Simulation summary

monoclinic HfO2 (space group P21/c), Cu on Hf's site, net spin 1 μB at charge -2 and 0 μB at charge -3
functional: DFT (r2SCAN)
remark: such energies were too low in their lab check
E_em^vert (e⁻ capture, initial q = -2): 0.15 eV
vertical photoionisation energy for electron release from charge state -3: 2.13 eV